FeCo3Ga4 (Im-3m), neutral Fe vacancy by r²SCAN -> change of the net moment by a vacancy -0.87 μB
delafossite silver ferrite (R-3m, no. 166), neutral vacancy on the oxygen sublattice (V_O) by r2SCAN+U -> change of the net moment by a vacancy 0.00 μB
V4HfLu3O12 (P21/m, no. 11), neutral vacancy on the oxygen sublattice (v_O) by r²SCAN -> change of the net moment by a vacancy 0.00 μB
Sn5Ni5K9O19 (P1, no. 1), neutral vacancy on the tin sublattice (V_Sn) by r2SCAN+U -> change of the net moment by a vacancy 0.00 μB
2H-tungsten disulfide (P63/mmc, no. 194), neutral vacancy on the sulfur sublattice (V_S) by r2SCAN+D4 -> change of the net moment by a vacancy 0.00 μB
CdCa3Te4O16 (P2, no. 3), neutral vacancy on the oxygen sublattice (V_O) by r²SCAN -> change of the net moment by a vacancy 0.00 μB
beryllium silicon nitride (Pmc21, no. 26), neutral vacancy on the nitrogen sublattice (V_N) by r²SCAN -> change of the net moment by a vacancy 1 μB
ordered Ga0.5Al0.5Te (Cm, no. 8), neutral vacancy on the aluminum sublattice (V_Al) by r2SCAN+rVV10 -> change of the net moment by a vacancy 0.00 μB
Mn2TiO6 (P42/mnm), neutral O vacancy by r2SCAN+U -> change of the net moment by a vacancy 0.00 μB
Fe3Y2Si6 (P-3m1, no. 164), neutral vacancy on the iron sublattice (V_Fe) by r²SCAN -> change of the net moment by a vacancy 1.49 μB
SnAl2Au2NiHf3 (Imm2, no. 44), neutral vacancy on the nickel sublattice (V_Ni) by GGA-PBEsol -> change of the net moment by a vacancy 0.00 μB
CaSnTe2 (R-3m), neutral Sn vacancy by r2SCAN+rVV10 -> change of the net moment by a vacancy 0.00 μB
MoWLa2N6 (R3, no. 146), neutral vacancy on the nitrogen sublattice (V_N) by r²SCAN -> change of the net moment by a vacancy 0.00 μB
ZrPt5Si (P4/mmm), neutral Pt vacancy by r²SCAN -> change of the net moment by a vacancy 0.00 μB
BaSrNdAlSe5 (Fmmm), neutral Se vacancy by r²SCAN (remark: 4f moments left out) -> change of the net moment by a vacancy 0.00 μB
Zr3TeO8 (Pca21, no. 29), neutral vacancy on the zirconium sublattice (V_Zr) by r²SCAN -> change of the net moment by a vacancy 0.00 μB